DFT results

Task: estimate the r²SCAN result for a substitutional Br impurity at the Se site in Y6P3TeSe2 [P-1] (1 of 6 replaced).
Answer: unit-cell parameter a 4.060 angstrom, cell parameter along the b axis 8.298 angstrom, c lattice constant 9.236 angstrom, average distance from the dopant site to its 6 nearest neighbors 3.111 angstrom and relative variation of the volume per atom 0.501 %

Q: What does r²SCAN give for Hf3AuN [R-3m]?
A: The unit-cell parameter a is 6.201 angstrom and the c lattice constant is 7.598 angstrom.

Q: What does rev-vdW-DF2 give for a substitutional Bi impurity at the Te site in ordered GaTe0.5Se0.5 [P63mc] (+0.8% biaxial strain in the (0001) plane, 1/8 doping)?
A: The unit-cell parameter a is 3.987 angstrom, the c lattice constant is 16.32 angstrom, the average distance from the dopant site to its 3 nearest neighbors is 2.716 angstrom and the relative variation of the volume per atom is -0.288 %.

Experimentally, HfRe2 (P63/mmc) has a = 5.258, c = 8.611 Å (C14).
Q: What does r²SCAN give for HfRe2 [P63/mmc]?
A: The unit-cell parameter a is 5.242 angstrom, the c lattice constant is 8.592 angstrom, the density is 17.89 g cm⁻³, the average nearest-neighbor distance ⟨d_NN⟩ is 2.727 angstrom and the average bond length from Hf to its 16 closest atoms is 3.107 angstrom.

Q: What does HSE06 give for BaAu2GeTe4 [I222]?
A: The unit-cell parameter a is 7.218 angstrom, the cell parameter along the b axis is 8.575 angstrom, the c lattice constant is 8.878 angstrom, the density is 6.735 g cm⁻³, the average nearest-neighbor distance ⟨d_NN⟩ is 2.731 angstrom and the smallest interatomic separation is 2.603 angstrom.

Task: estimate the r²SCAN result for a substitutional Si impurity at the Sb site (site 1 of 2) in Ba3Sb2O [Pbam] (1 of 16 replaced).
Answer: unit-cell parameter a 12.51 angstrom, cell parameter along the b axis 12.77 angstrom, c lattice constant 5.112 angstrom, average distance from the dopant atom to the nearest neighboring atom 2.625 angstrom and relative variation of the volume per atom -0.653 %

Q: What does r²SCAN give for a substitutional Zr atom in alpha-Y (1 of 36 replaced)?
A: The unit-cell parameter a is 3.670 angstrom, the c lattice constant is 5.674 angstrom, the average distance from the dopant site to its 12 nearest neighbors is 3.532 angstrom and the relative variation of the volume per atom is -1.013 %.

Task: estimate the rVV10 result for W3ReSe4Te4 [Imm2].
Answer: unit-cell parameter a 3.434 angstrom, cell parameter along the b axis 27.79 angstrom and c lattice constant 6.062 angstrom

Task: estimate the r²SCAN result for Ga3P2As [P3m1].
Answer: unit-cell parameter a 3.891 angstrom and c lattice constant 19.27 angstrom

Q: What does rVV10 give for ordered TiPtSe2.5Te1.5 [P3m1]?
A: The unit-cell parameter a is 3.841 angstrom and the c lattice constant is 23.00 angstrom.

Q: What does r²SCAN give for Hf2ZrNi [P4/mmm]?
A: The unit-cell parameter a is 3.188 angstrom and the c lattice constant is 7.498 angstrom.

Q: What does GGA-PBEsol give for a substitutional Cu impurity at the Mn site (next to 8 Mn) in Mn3Co [Fm-3m] (1 of 24 replaced) (remark: doubtful)?
A: The unit-cell parameter a is 5.626 angstrom, the average distance from the dopant site to its 8 nearest neighbors is 2.447 angstrom and the relative variation of the volume per atom is 0.764 %.